Simulation summary

| Formula | Symmetry | System | Theory | Remark | Specific surface energy [J/m^2] | expt. |
|---|---|---|---|---|---|---|
| Heusler TiAlRu2 | Fm-3m | (110) surface, 8.5 Å film | PET-OMAD-S (machine-learned potential) | - | 2.61 | - |
| InAl2PAs2 | I-4m2 | (100) surface plane, 10.1 Å thick layer | PBEsol | - | 0.76 | - |
| Cd2STe | R3m | (11-20) surface plane, 8.9 Å thick layer | PBEsol | doubtful: it includes the strain energy of another functional's geometry | 0.25 | - |
| Ta2O5 (tantalum pentoxide) | Cmmm | (010) surface plane, 6.5 Å thick layer | PBEsol | - | 0.77 | - |
| Au-Cu-Sn compound Au2CuSn3 | P-3m1 | (10-10) surface plane, 7.4 Å thick layer | PBEsol | - | 0.81 | - |
| V | Im-3m | (311) surface, 4.1 Å film | PBE | - | 2.66 | V (bcc, Im-3m): mean surface energy 2.5 J/m² |
| alpha-quartz SiO2 | P3221 | (0001) surface, 9.1 Å film | MACE-MPA-0 (machine-learned potential) | - | 2.20 | SiO2 (quartz, P3121): mean surface energy 0.78 J/m² (powder) |
| Ag-Cu-In compound AgCuIn4 | I422 | (100) surface plane, 6.9 Å thick layer | PBE | - | 0.45 | - |
| silver copper chloride (AgCuCl2) | P3m1 | (11-20) surface plane, 7.9 Å thick layer | r2SCAN | doubtful: it includes the strain energy of another functional's geometry | 0.09 | - |
| Ga-Al compound GaAl2 | I4/mmm | (001) surface plane, 11.7 Å thick layer | revPBE | doubtful: it includes the strain energy of another functional's geometry | 0.85 | - |
| Ag-Cu-Sn compound Ag2CuSn | Pmn2_1 | (100) surface plane, 4.6 Å thick layer | PBEsol | - | 0.85 | - |
| ZrTiO4 | C2/m | (100) surface, 12.1 Å film | PBEsol | - | 0.83 | - |
| Li-Mg-Pb compound Li2MgPb | P6_3/mmc | (0001) surface plane, 13.0 Å thick layer | RPBE | - | 0.24 | - |
| Co-Ag-Al compound CoAgAl2 | P4/mmm | (110) surface plane, 8.1 Å thick layer | PET-OMat-S (machine-learned potential) | - | 1.33 | - |
| W-Mo compound WMo3 | C2/m | (100) surface plane, 4.4 Å thick layer | PBEsol | - | 3.08 | - |
| Zr-Rh compound Zr2Rh | I4/mcm | (101) surface plane, 10.5 Å thick layer | WC | doubtful: it includes the strain energy of another functional's geometry | 2.05 | - |